DFT results

formula, symmetry, case, experiment, method, result
Ge1 Mo2 Ni3, P6₃/mmc, nonmagnetic calculation, -, DFT-r2SCAN, calculated density 9.86 g/cm^3; cohesive energy (E_coh) 5.02 eV/atom; electronic density of states at the Fermi level N(E_F) 1.041 per eV per atom
Fe2 Si1, P3̄m1, -, Fe2 Si1 (phase not stated): density = 7 g/cm³, DFT-r2SCAN, calculated density 7.35 g/cm^3; energy relative to competing phases 28 meV per atom; cohesive energy (E_coh) 4.87 eV/atom; electronic density of states at the Fermi level N(E_F) 0.27 per eV per atom
Se, R-3, -, "density = 4.71 g/cm³ (rhombohedral Se6 (cyclohexaselenium), 293 K, X-ray density, X-ray diffraction); Se (P3121): cohesive energy = 54.3 kcal/mol", r2SCAN+rVV10, calculated density 4.82 g/cm^3; energy relative to competing phases 24 meV per atom; cohesive energy (E_coh) 2.68 eV/atom
FeAl6, Cmcm, -, density = 3.45 g/cm³ (orthorhombic), DFT-r2SCAN, calculated density 3.52 g/cm^3; energy relative to competing phases 6 meV per atom; cohesive energy (E_coh) 3.87 eV/atom; electronic density of states at the Fermi level N(E_F) 0.332 per eV per atom